Computed values

1. TaNbN2 (space group Amm2), (100) surface, 13.3 Å film: PW91 (remark: doubtful: it includes the strain energy of another functional's geometry) surface energy per unit area 2.97 J m⁻²
2. (1 1 1)-oriented L12 TiCo3 surface, slab thickness = 10.2 Å: r2SCAN (remark: doubtful: it includes the strain energy of another functional's geometry) surface energy per unit area 2.44 J m⁻²
3. (0 1 0)-oriented ordered GaAs0.8Sb0.2 surface (space group Cm, monoclinic), slab thickness = 6.2 Å: PET-MAD-S 1.6 (machine-learned potential) surface energy per unit area 0.67 J m⁻²
4. (1 0 0)-oriented Nb2CN surface (space group Imm2, orthorhombic), slab thickness = 4.5 Å: PBE surface energy per unit area 2.70 J m⁻²
5. rock-salt CsCl (space group Fm-3m), (001) surface, 3.5 Å film: PBEsol surface energy per unit area 0.11 J m⁻²
6. (1 0 0)-oriented BaCu2As2 surface (space group I4/mmm, tetragonal), slab thickness = 6.3 Å: PET-MAD-S 1.6 (machine-learned potential) surface energy per unit area 0.89 J m⁻²
7. (0 1 0)-oriented InSb surface (space group Pmmn, orthorhombic), slab thickness = 11.7 Å: LDA surface energy per unit area 0.45 J m⁻²
8. (11-20)-oriented ordered Sc0.5In0.5N surface (space group R-3m, rhombohedral), slab thickness = 11.5 Å: r2SCAN surface energy per unit area 2.30 J m⁻²